Calculated properties

We ran DD-PBE0 on HSE06 geometries on a nearest-neighbor O_{i}–Hf_{Si} pair in α-quartz silica [#154] (+2 charge state, S = 1, near-C1 symmetry) and found that its net spin on all the Hf atoms is 0.00 electrons, its net spin on all the O atoms is 1.98 electrons and its net spin on all the Si atoms is 0.02 electrons.
We ran DD-PBE0 on HSE06 geometries on a nearest-neighbor Cl_{O}–Be_{Ga} pair in beta-gallium oxide (charge +1, spin 1/2, on the Ga site with 4 O at a mean 1.84 Å and the O site with 3 Ga at a mean 1.91 Å, about C1 symmetry, nucleus: Ga with 4 O at 1.82 to 1.88 Å, 3.27 Å from the atom with the most spin) and found that its quadrupole coupling eQVzz/h of ⁶⁹Ga is 24.2 MHz and its net spin on the atom (in its Voronoi cell) is -0.003 electrons.
We ran LAK on r2SCAN geometries on wurtzite CdS (P63mc) with Al on 2.78% of the Cd sites (5.5×10²⁰ cm⁻³) (periodic array of neutral dopants, at the undoped r2SCAN+rVV10 lattice, no spin-orbit coupling) (remark: not checked against measurements) and found that its dopant scattering potential for electrons (rms matrix element times cell volume, between states 0.47 Å⁻¹ apart and 0.85 eV from the band edge) is 60 eV Å³.
We ran r2SCAN-D4//ωB97X-D3(BJ) on the gas-phase dissociative electron attachment e⁻ + BCl2(hmds) → BCl(hmds) + Cl⁻ (hmds: bis(trimethylsilyl)amido) (remark: not checked against measurements) and found that its thermochemical threshold energy at 0 K is 1.22 eV.
When V/TiN(111) (Ti-terminated, clean), single adatom is calculated with rev-vdW-DF2 (remark: the program warned about an electronic state), the distance to the nearest Ti atom (at its lowest site) is 2.59 Å, the height above the clean surface's outermost atom (at its lowest site) is 1.97 Å, the Bader charge (at its lowest site) is -0.36 e and the magnitude of its Hirshfeld spin moment (at its lowest site) is 2.67 μB.
When the gas-phase ligand exchange TaH2Br3 + AlH3 → TaH3Br2 + AlH2Br is calculated with CCSD(T)//ωB97X-D3(BJ) (remark: not checked against measurements), the reaction enthalpy at 298 K is -9.5 kJ/mol.
We ran LAK on r2SCAN geometries on an O atom (bonded to 1 Ga and 2 Zn; 3.54 Å from the defect) at interstitial H (charge +1; as a hydroxyl; nearest metals Zn at 2.3 Å, In at 2.4 Å, In at 2.6 Å, In at 2.7 Å and In at 3.5 Å) in amorphous In-Ga-Zn oxide (In:Ga:Zn = 3:2:1) (remark: such values missed their lab check; a learned potential made the glass) and found that its quadrupole coupling C_Q of ¹⁷O is -4.30 MHz.
When a nearest-neighbor H_{i}–H_{i} pair in zinc selenide (charge 0, D2d symmetry, local vibrational mode: the 2nd highest of 3, mainly a rattling of the whole H2 molecule, 2-fold degenerate) is calculated with DFT (r2SCAN), the harmonic wavenumber is 667 cm-1, the harmonic wavenumber (64-site cell, one k-point) is 672 cm-1 and the harmonic wavenumber (D in place of H at both of the defect's H) is 475 cm-1.
We ran DFT (PBEsol) on a single Cu adatom on two layers of pseudomorphic Ni on Ru(0001) (remark: the added element's arrangement is assumed) and found that its energy in the hcp hollow less that in the fcc hollow is -0.317 eV.
We ran HSE06 (partly with r2SCAN force constants) + T-matrix and Boltzmann transport on Mn_{Zn} in indium gallium zinc oxide [#160] (ordered structure, charge state +3, 2 unpaired electrons, free-carrier scattering neglected, defect concentration 1 × 10²⁰ cm⁻³) (remark: the same calculation in r2SCAN missed its lab check on dopants that give free carriers; the defect's scattering is probably a little low; leaves out scattering by the defect's spin or reorientation; the real, disordered material conducts heat much less well) and found that its mean phonon-defect scattering rate (0.5 THz) is 0.17 ns⁻¹, its mean phonon-defect scattering rate (1 THz) is 4.5 ns⁻¹, its mean phonon-defect scattering rate (1.5 THz) is 53 ns⁻¹, its mean phonon-defect scattering rate (2 THz) is 170 ns⁻¹, its mean phonon-defect scattering rate (3 THz) is 89 ns⁻¹ and its mean phonon-defect scattering rate (4 THz) is 130 ns⁻¹.
We ran PBE0-D3(BJ)/SMD//B3LYP-D4 on the aqueous cleavage of the Si-Ge bond of Si(GeH3)(OH)2-GeH3 (a cluster model of SiGe) by HF (no further explicit waters, etchant at 1 mol/L, direct path with no adduct) (remark: this method missed its lab check; ωB97M-V's barriers for Ge and SiGe are far above those from measured etch rates) and found that its Gibbs energy barrier at 25 °C (largest rise from the reactants or any minimum reached first) is 153.3 kJ/mol and its log10 of the Eyring rate per bond in s⁻¹ (25 °C, 1 mol/L of etchant) is -14.1.
When the etch step (*N)2Si(OH)2 + H2O(g) + H2O(g) → (*N)Si(OH)3 + *NH + H2O(g) (H2O breaking the Si-N back bond, with a second H2O as the proton's relay; once the site has reacted with 1 H2O) on β-Si3N4(10-10) with 4.5 × 10¹⁴ NH2/cm² and 4.5 × 10¹⁴ NH/cm² (A_cell = 1.32 nm²) is calculated with rev-vdW-DF2//r2SCAN+rVV10 (remark: r2SCAN+rVV10 missed its lab check on barriers), the activation barrier (from the adsorbed state) is 2.43 eV, the transition-state energy (relative to the separated reactants) is 1.07 eV and the reverse barrier (from the adsorbed products) is 1.66 eV.
When a nearest-neighbor F_{O}–Al_{Zr} pair in HZO [#7] (polar orthorhombic phase, Hf and Zr in alternate (001) planes, charge +1, spin 1/2, on the O site with 2 Hf and 1 Zr at a mean 2.11 Å, about C1 symmetry, nucleus: O with 1 Al at 1.97 Å, 1 Zr at 2.08 Å, 1 Hf at 2.23 Å and 1 O at 2.27 Å, 2.27 Å from the atom with the most spin) is calculated with r2SCAN on HSE06 geometries (remark: a lower, rearranged state exists), the quadrupole coupling eQVzz/h of ¹⁷O is -3.48 MHz and the net spin on the atom (in its Voronoi cell) is 0.275 electrons.
We ran r2SCAN+rVV10 on a zero-bias junction of FE ZrO2(001) (Pca2_1) with Ti-terminated TiN(111) on both sides (8 cation planes thick, rock-salt TiN strained to fit the film, abrupt single-domain model, polarization counted from cubic fluorite, with 1/2 O removed and 1/2 N added for each outermost cation at its top interface, polarized away from the top interface) (remark: not checked against measurements; a band edge is near the Fermi level in r2SCAN+rVV10, so carriers may spill into the film) and found that its out-of-plane polarization in the film's middle as a share of the bulk's is 83 %.
We ran hybrid DFT (HSE06) on Co on Ti's site in tetragonal SrTiO3 [I4/mcm] (net spin 4 μB at charge -1 and 3 μB at charge -2) (remark: depends on the cell's size; may include a distortion of the host itself) and found that its transition level above valence band (-1/-2) is 1.75 eV and its transition level below conduction band (-1/-2) is 1.60 eV.
When Ni(CH2CHCH2) on the Al-terminated (10-11) surface of Ni2Al3 is calculated with RPBE//rev-vdW-DF2 (remark: the same calculation in rev-vdW-DF2 missed its lab check), the formation energy (against Ni(s), CH4(g) and H2(g)) is 2.15 eV.
When the ligand transfer F* + SOCl2 → Cl* + SOFCl, which hands Cl to a top Zr atom (originally bonded to 5 F and 3 O) on fluorinated monoclinic ZrO2(-111), with 18.0 F per nm² (1.33 nm² cell) is calculated with r2SCAN+rVV10 (remark: this method missed its lab check on barriers; a lower path may exist; other bonds change too; the barrier may be largely the molecule's release from another site; the ligand ends on another atom; the products lie above the transition state; the saddle covers only part of the step; the saddle may be that of another motion; the starting site has a lower form; the surface is metastable, as it has a lower form), the overall barrier (largest rise from any state to a later one, desorption included) is 1.08 eV.
When an excess Be atom in non-crystalline Ta50Si20N30 (largest interstitial voids as initial sites, relaxed, arithmetic mean over sites) is calculated with PBEsol on r2SCAN geometries (remark: not checked against measurements; a learned potential made the glass), the solution energy (against bulk Be) is 0.02 eV.
When a recoiling In atom in InP [F-43m] (bonded to 4 P, 144-atom cell at 0 K, kicked about 3° off [-1-1-1], 68° from pointing at a bonded neighbour, on a line that passes 2.2 Å from the P atom 4.4 Å ahead, one trajectory after a recoil of 10.9 eV) is calculated with HSE06 on r2SCAN geometries (remark: not checked against measurements), the energy stored in the relaxed damage is 5.64 eV.
We ran spin-polarized r2SCAN+rVV10 on geometries relaxed without spin on a zero-bias junction of FE Hf0.5Zr0.5O2(001) (Pca2_1) with Ti-terminated TiN(111) on both sides (8 cation planes thick, ordered alloy, rock-salt TiN strained to fit the film, abrupt single-domain model, polarization counted from cubic fluorite, with 1/2 O removed and 1/2 N added for each outermost cation at its top interface, polarized toward the top interface) (remark: the same calculation in HSE06 missed its lab check; the film became distorted at an interface) and found that its electron barrier (interface that the polarization points away from) is 0.95 eV, its electron barrier (interface that the polarization points toward) is 0.54 eV, its hole barrier (interface that the polarization points away from) is 3.64 eV and its hole barrier (interface that the polarization points toward) is 4.05 eV.
When C on O's site next to Sn on Hf's site in monoclinic HfO2 [P21/c] (charge -1, spin 1/2, on the O site with 4 Hf at a mean 2.20 Å, about C1 symmetry, nucleus: Hf with 6 O at 2.06 to 2.27 Å and 1 C at 2.28 Å, 2.28 Å from the atom with the most spin) is calculated with PBEsol on HSE06 geometries (remark: this charge is never the stable one), the net spin on the atom (in its Voronoi cell) is 0.002 electrons.
We ran DD-r2SCAN on a nearest-neighbor Se_{Si}–Bi_{Si} pair in silicon (spin magnetic moments of 0 and 1 μB in charge states +1 and 0, respectively) (remark: it has rearranged away from the named sites) and found that its transition level above valence band (+1/0) is 0.93 eV and its transition level below conduction band (+1/0) is 0.22 eV.
When cation–anion codoped Pca2₁ HfO2 (Gd on 6.25% of cation sites, F on 3.12% of anion sites) (fully relaxed, one Hf30Gd2O62F2 SQS, uniform shift-across (SA) switching path through Pbcm, O passing through the cation planes) is calculated with r2SCAN+rVV10 (remark: 4f levels left out), the volume per cation site (at the transition state) is 32.87 Å³ and the calculated band gap (at the transition state) is 4.7 eV.
We ran one-shot HSE06 on r2SCAN+rVV10 orbitals and geometries on a freestanding (110)-oriented rutile TiO2 (P42/mnm) film 6 cation layers thick (2×1, bare, 1 Hf for Ti per cell (38 Å²), dopants in the topmost cation layer) (remark: not checked against measurements) and found that its solution energy (taking up monoclinic HfO2 and giving off rutile TiO2) is 0.603 eV per Hf.